| formula | space group | system | method | remark | substitution energy E$_{sub}$ [eV] |
|---|---|---|---|---|---|
| intermetallic Mg$_8$YAg$_4$ | C2/m, no. 12 | $\mathrm{Cd_{Mg}}$ (12-fold site), 1 in 16 | HSE06 hybrid DFT | doubtful: it includes the strain energy of another functional's geometry | -0.17 |